Calculated properties

We ran vdW-DF-cx on Sc2SnTe4 (R3m) and found that its density of states within about 0.2 eV of the Fermi level is 0.220 states/eV per atom and its energy relative to the I-4m2 structure is -76.71 meV/atom. We ran vdW-DF2 on CaFeIrGe2 (I-4m2) (+1.5% biaxial strain in the (100) plane) and found that its density of states within about 0.2 eV of the Fermi level is 0.847 states/eV per atom, its spin polarisation near the Fermi level is -52.66 % and its largest spin moment on one atom is 1.764 μB. We ran HSE06 on Cu2MgY (Fm-3m) and found that its density of states within about 0.2 eV of the Fermi level is 0.712 states/eV per atom and its mean Fermi velocity is 5.406 10⁵ m/s. When Tl2WBr6 (Fm-3m) (-1% biaxial strain in the (111) plane) is calculated with LDA, the density of states within about 0.2 eV of the Fermi level is 1.048 states/eV per atom. We ran LAK on AlCdMg6 (P4/mmm) and found that its density of states within about 0.2 eV of the Fermi level is 0.350 states/eV per atom. We ran LDA on PbS (Pm-3m) (at 3 GPa) and found that its density of states within about 0.2 eV of the Fermi level is 0.415 states/eV per atom and its mean Fermi velocity is 6.194 10⁵ m/s. We ran r2SCAN on AgAu4Sn (C2/m) and found that its density of states within about 0.2 eV of the Fermi level is 0.238 states/eV per atom. When PtTa2Te6 (P-1) is calculated with r2SCAN+rVV10, the density of states within about 0.2 eV of the Fermi level is 0.452 states/eV per atom.